Calculated properties

At the HISS level, marcasite-type OsTe$_2$(100) (thickness t = 5.3 Å) (remark: doubtful) shows a vacuum work function of 4.79 eV.
According to DFT (PBEsol), the (100) surface of SrPtGa3 (I4mm) (8.7 Å film) has a vacuum work function of 3.87 eV.
According to r2SCAN meta-GGA, hexagonal TaB$_2$(11$\bar{2}$0) (thickness t = 6.2 Å) has a vacuum work function of 4.83 eV. Experimentally, TaB2 (P6/mmm) has a work function of 4.09 eV (298 K).
At the DFT (PBEsol) level, MgTaNi$_2$(110) (P4/mmm) (thickness t = 6.5 Å) shows a vacuum work function of 4.22 eV.
At the vdW-DF-cx level, YZrAs(100) (P4/nmm) (thickness t = 10.2 Å) shows a vacuum work function of 3.66 eV.
According to r2SCAN+rVV10, CaCoNiSi$_2$(100) (I$\bar{4}$m2) (thickness t = 7.7 Å) (remark: doubtful: the cells may differ in a second way, such as a distortion that only some of them made, so their differences needn't come from the stated change) has a vacuum work function of 4.25 eV.
According to optB88-vdW, YScIrZn(110) (F$\bar{4}$3m) (thickness t = 7.1 Å) has a vacuum work function of 3.08 eV.
According to optB88-vdW, a (100) thin film of CaAuZn$_3$ (with a thickness of about 8 Å) has a vacuum work function of 3.84 eV.